DFT results

formula & space group & system & functional & remark & result \\
\hline
HfZrO4 & P21 & Si on Hf's site, an ordered alloy & hybrid DFT (HSE06) & this charge state isn't settled & distance from the Si atom to its nearest neighbour, O (charge -1) 1.67 Å; displacement of the Si atom from the lattice site (charge -1) 0.61 Å; distance from the Si atom to its nearest neighbour, O (charge -2) 1.76 Å; displacement of the Si atom from the lattice site (charge -2) 0.49 Å \\
alpha-quartz germanium dioxide & P3$_1$21, trigonal & Si$_{\mathrm{O}}$ & hybrid DFT (HSE06) & this charge state isn't settled & distance from the Si atom to its nearest neighbour, O (charge +1) 1.60 Å; displacement of the Si atom from the lattice site (charge +1) 2.41 Å; distance from the Si atom to its nearest neighbour, O (charge 0) 1.61 Å; displacement of the Si atom from the lattice site (charge 0) 2.30 Å \\
alpha-Al2O3 & R-3c & Si on O's site & DFT (r2SCAN) & - & distance from the Si atom to its nearest neighbour, O (charge +1) 1.83 Å; displacement of the Si atom from the lattice site (charge +1) 0.82 Å; distance from the Si atom to its nearest neighbour, O (charge 0) 1.95 Å; displacement of the Si atom from the lattice site (charge 0) 0.66 Å; distance from the Si atom to its nearest neighbour, Al (charge -1) 2.10 Å; displacement of the Si atom from the lattice site (charge -1) 0.20 Å \\
monoclinic hafnium oxide & P2$_1$/c, monoclinic & Si$_{\mathrm{O}}$, at the 4e position, surrounded by 3 hafnium and 1 oxygen atoms averaging 2.19 Å away & hybrid DFT (HSE06) & - & distance from the Si atom to its nearest neighbour, O (charge +6) 1.65 Å; displacement of the Si atom from the lattice site (charge +6) 1.87 Å; distance from the Si atom to its nearest neighbour, O (charge +4) 1.66 Å; displacement of the Si atom from the lattice site (charge +4) 1.37 Å; distance from the Si atom to its nearest neighbour, O (charge +2) 1.72 Å; displacement of the Si atom from the lattice site (charge +2) 1.36 Å \\